First-principles data

HSE06@PBE predicts that a sheet of InGaSeTe [R3m] (2 layers) (remark: doubtful) has a valence band maximum below the vacuum level of 5.93 eV.
DFT (r2SCAN) gives a (100)-oriented MoTi surface [Cmmm, orthorhombic] (7.9 Å thick film) an electronic DOS in a window of about ±0.2 eV centered on the Fermi energy of 1.234 states/eV per atom.
EAM (force field) gives body-centered cubic molybdenum a G_Hill of 123.7 GPa, an isotropic Young's modulus in the Voigt–Reuss–Hill (VRH) scheme of 320.4 GPa, a c11 of 449.4 GPa, a c12 of 167.1 GPa, a c44 of 113.2 GPa and a Poisson's ratio from the Hill-averaged bulk and shear moduli of 0.295. In the lab, Mo (Im-3m) shows a shear modulus of 125 GPa (polycrystal, 293 K), a Young's modulus of 329 GPa (wire), a C11 of 460 GPa (single crystal, 293 K, ultrasonic), a C12 of 172.4 GPa (bcc, single crystal, 298 K), a C44 of 106.8 GPa (bcc, single crystal, 298 K, adiabatic) and a Poisson's ratio of 0.31 (polycrystal, arc-cast).
PET-OMat-S (machine-learned potential) predicts that Sn2Al2FeMn [P-4m2, tetragonal] has a mean atomic volume of 17.2 Å³/atom.
DFT (PBE) gives KLi2PS4 [I-42m] a cell parameter a of 6.509 Å, a lattice constant c of 8.273 Å, a crystallographic density Dx of 2.011 g/cm³, an average nearest-neighbor distance ⟨dNN⟩ of 2.318 Å and a minimum atomic pair distance r_min of 2.063 Å.
PET-OMAD-S (machine-learned potential) predicts that molybdenum mononitride [P6_3/mmc, hexagonal] has a formation energy of -0.61 eV atom⁻¹. As measured, MoN (phase not stated) has a formation enthalpy of -70 kJ/mol.
DFT (PBEsol) predicts that an isolated sheet of iron(II) chromate has a cell parameter a of 2.818 Å, a lattice constant b of 4.925 Å, an average nearest-neighbor distance ⟨dNN⟩ of 1.881 Å, a geometric thickness (center to center of the outermost atoms) of 1.898 Å and an avg. distance from Fe to its 6 NNs of 1.882 Å.
DFT (r2SCAN) gives TaNbW5Mo [R3m] an electronic DOS in a window of about ±0.4 eV centered on the Fermi energy of 0.415 states/eV per atom.
DFT (PBEsol) predicts that a (010)-oriented Si2GeC surface [Cm, monoclinic] (6.9 Å thick film) (remark: doubtful: the gap is so narrow that the bands may be crossed or inverted) has a theoretical lowest direct bandgap of 0.176 eV.
r2SCAN+rVV10 predicts that S on the F site in lead fluoride [R-3m, rhombohedral] (-3% biaxial strain in the (111) plane, 1/16 doping) has a net spin magnetisation per cell of 1 μB and a max. atomic spin moment ms of 0.352 μB.
DFT (PBEsol) gives MoTaTiSi6 [P2, monoclinic] a cell parameter a of 4.686 Å, a lattice constant b of 6.494 Å, a lattice constant c of 4.697 Å, a crystallographic density Dx of 6.602 g/cm³, an average nearest-neighbor distance ⟨dNN⟩ of 2.530 Å and an avg. distance from Ta to its 10 NNs of 2.664 Å.
HSE06@PBE predicts that a sheet of Bi2S3 [R-3m] (1 layer) has an electron affinity (EA) of 5.07 eV.
DFT (PBE) predicts that AgCuBr2 [P-4m2, tetragonal] has a crystallographic density Dx of 5.073 g/cm³, an average nearest-neighbor distance ⟨dNN⟩ of 2.548 Å, an avg. distance from Ag to its 4 NNs of 2.727 Å and an avg. distance from Cu to its 4 NNs of 2.489 Å.
rev-vdW-DF2 gives an isolated sheet of yellow thallium iodide (2 layers thick) a valence band maximum below the vacuum level of 5.28 eV. Experiment gives TlI (Cmcm) an ionisation energy of 5.6 eV (photoelectric emission).
DFT (PBEsol) predicts that a (11-20)-oriented Ga5P2As3 surface [R3m, rhombohedral] (5.9 Å thick film) has an average nearest-neighbor distance ⟨dNN⟩ of 2.390 Å, a slab thickness between the outermost nuclei of 4.522 Å and a minimum atomic pair distance r_min of 2.319 Å.
DFT (PBE) gives a neutral vacant Ti site (next to 1 C and 2 N) in Ti4CN [Cmmm, orthorhombic] (simulation box of 24 atoms) an electronic DOS in a window of about ±0.4 eV centered on the Fermi energy of 0.672 states/eV per atom.
DFT (PBE) gives a (001)-oriented B1 zirconium carbide surface (7.1 Å thick film) a surface formation energy of 1.62 J m-2. As measured, ZrC (Fm-3m) has a mean surface energy of 0.9 J/m².
SCAN gives NbTaC [P3m1, trigonal] an electronic DOS in a window of about ±0.4 eV centered on the Fermi energy of 0.307 states/eV per atom.
DFT (PBE) gives the (111) surface of L12 ZnPt3 [Pm-3m] (6.8 Å film) a surface formation energy of 1.40 J m-2.
DFT (PBEsol) gives a (11-20)-oriented Zn4CdTe5 surface [R3m, rhombohedral] (8.7 Å thick film) a valence band maximum below the vacuum level of 5.22 eV.
DFT (PBEsol) predicts that a (110)-oriented rock-salt barium oxide surface (11.7 Å thick film) has a surface formation energy of 0.75 J m-2.
DFT-LDA predicts that an isolated sheet of Bi2Te2Se [R-3m, rhombohedral] (2 layers thick) has an electron affinity (EA) of 4.87 eV.
PET-MAD-S 1.6 (machine-learned potential) predicts that P substituting for S in a sheet of TiS2 (1 in 24) has a substitution energy of 2.33 eV.
PET-OMAD-S (machine-learned potential) predicts that an isolated sheet of indium monosulfide [P6_3/mmc, hexagonal] (1L nanosheet) (remark: doubtful: it includes the strain energy of another functional's geometry) has a formation energy of -0.52 eV atom⁻¹.
HSE03 gives an isolated sheet of Cr3InO4Cl4 (remark: doubtful) an electron affinity (EA) of 4.17 eV.
PET-OMat-S (machine-learned potential) predicts that a (111)-oriented CdZr3 surface [Pm-3m, cubic] (5.1 Å thick film) has a surface formation energy of 1.38 J m-2.
DFT (PBEsol) predicts that N substituting for O (site 2 of 3) in Ru3PtO8 [Cmmm] (3.12% N) has a cell parameter a of 6.332 Å, a lattice constant b of 6.357 Å, a lattice constant c of 6.221 Å, an average distance from the dopant site to its 3 nearest neighbors of 1.908 Å and an atomic volume change ΔΩ/Ω0 of 0.072 %.
DFT (PBE) predicts that a neutral Sb vacancy in La2Au3Sb [Pmm2] (under +1% of biaxial strain in the (001) plane (on the ordered crystal's own axes), 24-atom cell) has a mean outward NN displacement Δr around the defect of -0.240 Å and a max. displacement of host atoms of 0.289 Å.
DFT (PBEsol) predicts that a (100)-oriented TlSe-type thallium indium disulfide surface (11.6 Å thick film) has an electron affinity (EA) of 4.82 eV.
PET-OMAD-S (machine-learned potential) gives Sn on the P site (site 4 of 5) in In6P5Sb [P1, triclinic] (substituted fraction x = 1/15) a substitution energy of 1.35 eV.
DFT (r2SCAN) gives a (10-11)-oriented ilmenite sodium antimonate surface [R-3, rhombohedral] (9.0 Å thick film) an electron affinity (EA) of 4.26 eV.
DFT-LDA predicts that the (010) surface of sinoite (disilicon dinitride oxide) (8.3 Å thick film) (remark: doubtful: it includes the strain energy of another functional's geometry) has a surface formation energy of 2.32 J m-2.